Ce6CoSi3 (Immm, orthorhombic) by DFT-r2SCAN => E_form -0.45 eV/atom
Ta4FeP (P4/mcc, tetragonal) by DFT-r2SCAN => E_form -0.38 eV/atom
TiNbBe4 (F-43m, cubic) by DFT-r2SCAN => E_form -0.21 eV/atom
Rb2BaCrBr6 (P-1, triclinic) by r2SCAN+rVV10 => E_form -1.84 eV/atom
TiFeAs (F-43m, cubic) by DFT-r2SCAN => E_form -0.51 eV/atom
Pd3Bi2 (Pmmn, orthorhombic) by DFT-r2SCAN => E_form -0.25 eV/atom
Li3Ca4C6N3(CN2) (Cm, monoclinic) by DFT-r2SCAN => E_form -0.63 eV/atom
BiP6F3 (P-1, triclinic) by r2SCAN+rVV10 => E_form -1.02 eV/atom
HoPd2Cu2In (P-4m2, tetragonal) by DFT-r2SCAN => E_form -0.52 eV/atom
Ca3Pt4Ga4 (I-43m, cubic) by DFT-r2SCAN => E_form -0.92 eV/atom
TlLu6Sc5O18 (P21/c, monoclinic) by DFT-HSE06 => E_form -3.38 eV/atom
KCrCl3 (I4/mcm) by r2SCAN+U => E_form -1.71 eV/atom [experiment: KCrCl3 (phase not stated): formation enthalpy = -203.7 kcal/mol]